Simulation summary

## TiHfCN [R3m]
PW91 results
density of states within about 0.4 eV of the Fermi level: 0.292 states/eV per atom

## cobalt nickel silicide (Co2NiSi6) [C2/m]
optB88-vdW results
density of states within about 0.4 eV of the Fermi level: 0.238 states/eV per atom

## TaMoSe3Te [P3m1], Sb_Te, 1 in 4
DFT-LDA results
density of states within about 0.4 eV of the Fermi level: 0.397 states/eV per atom

## ordered Zr0.5Ti0.5H [Pmmm], Hf_Ti, 1 in 8
r²SCAN results
density of states within about 0.4 eV of the Fermi level: 0.533 states/eV per atom

## Hf4Ti3IrSi8 [Pm]
r2SCAN+SOC results
density of states within about 0.4 eV of the Fermi level: 0.416 states/eV per atom

## GeSb2Se2Te2 [R-3m], Br_Se, 1 in 8
DFT-LDA results
density of states within about 0.4 eV of the Fermi level: 0.429 states/eV per atom

## intermetallic Ca2Ni5Zn5 [P-3m1]
RPBE results
density of states within about 0.4 eV of the Fermi level: 0.676 states/eV per atom

## gallium arsenide (GaAs) [P-3m1], Sn_Ga, 1 in 18
GGA-PBE results
density of states within about 0.4 eV of the Fermi level: 0.473 states/eV per atom

## TiSnS2Se2 [P3m1], Bi_Sn, 1 in 4
PBE+D3(BJ) results
density of states within about 0.4 eV of the Fermi level: 0.260 states/eV per atom

## HfZrW3Ti3Si8 [Pmm2]
r²SCAN results
density of states within about 0.4 eV of the Fermi level: 0.485 states/eV per atom

## zirconium ruthenium carbide (Zr2RuC) [P63/mmc], Zr_i×, 32-atom cell
GGA-PBEsol results
density of states within about 0.4 eV of the Fermi level: 0.631 states/eV per atom

## Pd5CdAs [P4/mmm]
r²SCAN results
density of states within about 0.4 eV of the Fermi level: 0.335 states/eV per atom

## barium manganese arsenide (BaMn2As2) [I4/mmm], Pb_As, 1 in 10
GGA-PBE results
remark: not the ground state
density of states within about 0.4 eV of the Fermi level: 0.750 states/eV per atom
spin polarisation near the Fermi level: -18.46 %
net spin moment of the cell: 20.66 μB
largest spin moment on one atom: 2.325 μB

## ordered ZrSSe0.5Te0.5 [P3m1], S_Te×, 24-atom cell
PBE+D3(BJ) results
density of states within about 0.4 eV of the Fermi level: 0.423 states/eV per atom

## Nb2CAs MAX phase [P63/mmc], N substituting for C, 25% N
r²SCAN results
density of states within about 0.4 eV of the Fermi level: 0.384 states/eV per atom

## SiGe7 [Cm]
GFN1-xTB (tight binding) results
density of states within about 0.4 eV of the Fermi level: 0.092 states/eV per atom
energy of mixing from Si and Ge in the P63/mmc structure: -18.31 meV/atom

## intermetallic LiCu3 [Fmmm], V_Cu× (site 2 of 2), under -0.5% of biaxial strain in the (110) plane, 32-atom cell
RPBE results
density of states within about 0.4 eV of the Fermi level: 0.326 states/eV per atom

## ordered Ge0.5SiSn0.5C [I-4m2], Ga_Ge, 1 in 5
GGA-PBEsol results
density of states within about 0.4 eV of the Fermi level: 0.224 states/eV per atom

## molybdenum nitride (MoN) [P63/mmc]
GGA-PBEsol results
density of states within about 0.4 eV of the Fermi level: 0.409 states/eV per atom

## MoReS2Te2 [Imm2], As_Te (next to 2 Mo and 1 Re), 12.5% As
SCAN results
density of states within about 0.4 eV of the Fermi level: 0.332 states/eV per atom

## TaWS2Se2 [P-6m2]
DFT-LDA results
density of states within about 0.4 eV of the Fermi level: 0.375 states/eV per atom

## intermetallic Ni2In3 [P-3m1], Sn_In (6-fold site), 1 in 18
r²SCAN results
density of states within about 0.4 eV of the Fermi level: 0.327 states/eV per atom

## ordered W0.5Mo0.5Ru3 [P-6m2], W_Ru× (site 2 of 2), 24-atom cell
WC results
density of states within about 0.4 eV of the Fermi level: 0.886 states/eV per atom

## lanthanum yttrium platinum silicide (LaYPt4Si4) [Cmmm], Si_Pt× (site 1 of 2), 30-atom cell
GGA-PBEsol results
density of states within about 0.4 eV of the Fermi level: 0.379 states/eV per atom